First-principles data

When the aqueous cleavage of the Si-N bond of Si(OH)3-N(SiH3)2 (a cluster model of silicon nitride) by HF (3 further explicit waters, etchant at 1 mol/L, associative path) is calculated with DLPNO-CCSD(T)/CBS//B3LYP-D4 plus ωB97M-V/SMD solvation (remark: this method missed its lab check), the Gibbs free energy of the reactant complex relative to the separated reactants at 25 °C is 23.3 kJ mol⁻¹, the first transition-state Gibbs energy referenced to infinitely separated reactants (silicon–fluorine bond formation and 2 hydrogen transfers, 25 °C) is 74.9 kJ mol⁻¹, the ΔG for forming the first intermediate, an adduct, from the separate reactants at 25 °C is 49.8 kJ mol⁻¹, the TS2 free energy referenced to the free reactants (H-transfer step, T = 25 °C) is 71.9 kJ mol⁻¹, the second-intermediate free energy referenced to the free reactants (adduct, 25 °C) is 19.2 kJ mol⁻¹ and the ΔG‡ for Si-N bond cleavage via TS3 measured from the separated reactants at 25 °C is 20.2 kJ mol⁻¹.